DFT results

| Crystal | Space group | System | Functional | Remark | Result | measured |
|---|---|---|---|---|---|---|
| γ-BiBO | - | C_O, 4e Wyckoff site, (x, y, z) = (0.23, 0.58, 0.94) | r²SCAN with HSE06 band edges | - | unpaired electrons (charge +4) 0.00; unpaired electrons (charge +3) 1; unpaired electrons (charge +2) 0.00; unpaired electrons (charge -1) 1; unpaired electrons (charge -2) 0.00 | - |
| Li₂PdO₂ | Immm | Hᵢ, in the growth limit that most favours this defect | r²SCAN with HSE06 band edges | - | formation energy with Fermi level in mid gap 1.97 eV | - |
| Sr₆Ni₅O₁₅(112̄0) surface | R32 | top layer 3 Sr, then 3 O and, on the other side, top layer 2 Sr, then SrO₂ | r²SCAN+U | - | mean surface energy 0.89 J/m²; filled surface states above valence top 0.40 eV; mean tensile surface stress averaged over directions 1.1 N/m | - |
| wurtzite zinc(II) oxide | - | interstitial S (Sᵢ) diffusion, q=0 | CCSD(T) embedded in RPA+ | this method missed its lab check | migration barrier (in all three dimensions) 0.85 eV | - |
| yttrium gallium garnet (YGG) | - | - | r2SCAN meta-GGA | - | calculated least direct gap 4.27 eV | band gap 6.6 eV (garnet, 298 K) |
| Zr₄RhIr(101) surface | I422 | top layer Zr, then Ir | r2SCAN meta-GGA | - | work function 3.8 eV | - |
| Sr₂Mn₂O₅(100) surface | Pbam | top layer O (out of SrO), then Mn, Sr (out of SrO) and O, from the bulk band edges | r²SCAN+U | - | ionization potential 4.3 eV | - |
| alpha-zinc diphosphide | - | O_P, Wyckoff site 8b, x = 0.01, y = 0.02, z = 0.37 | r²SCAN with HSE06 band edges | - | unpaired electrons (charge +1) 0.00; unpaired electrons (charge 0) 1; unpaired electrons (charge -1) 0.00 | - |
| Hf₀.₉₃₈Nb₀.₀₆₂O₂ | P2₁/c | random solid solution | r2SCAN meta-GGA | - | mixing energy 5.7 meV/atom; interaction parameter 0.291 eV per shared site; net spin moment 0.02 μB/atom; density 9.86 g/cm³; volume above Vegard's law 0.2 % | - |
| YCuSe₂ | C2/m | Seᵢ | r²SCAN with HSE06 band edges | further charges may be stable | unpaired electrons (charge 0) 0.00; unpaired electrons (charge -1) 1; unpaired electrons (charge -2) 0.00 | - |
| Bi2Mo3O12 | P21/c | Mo on Bi's site, site 4e at 0.09 0.13 0.42, in the growth that favours it most | r²SCAN with HSE06 band edges | further charges may be stable | formation energy with Fermi level in mid gap 1.78 eV | - |
| Ba₂BiInSe₅ | Cmc2₁ | K_Ba, 4a position (0, 0.13, 0.37), optimal growth conditions for forming this defect | r²SCAN+rVV10 with HSE06 band edges | further charges may be stable | formation energy with Fermi level at valence band top (charge +1) 0.85 eV; formation energy with Fermi level at valence band top (charge -1) 0.97 eV | - |
| Sc₂TeSe₂ | Immm | Zr_Sc | HSE06 hybrid DFT | - | transition level above valence band (+1/0) 1.24 eV; transition level below conduction band (+1/0) 0.10 eV | - |
| copper silver sulfide | Cmcm | P_S, in the growth limit that most favours this defect | r²SCAN with HSE06 band edges | - | formation energy with Fermi level in mid gap 1.01 eV | - |
| CaY₂ZrO₆ | R3 | V_O, Wyckoff site 9b, x = 0.06, y = 0.67, z = 0.27 | DD-RSH-CAM | further charges may be stable | transition level above valence band (-1/-2) 7.11 eV; transition level below conduction band (-1/-2) 0.47 eV | - |
| YTaN₂(001) surface | Pnma | top layer half a plane of N, then Ta, Y, N, N, Y, Ta, 2 N and Ta | r2SCAN meta-GGA | - | outer atoms move out from slab middle (N) -0.34 Å | - |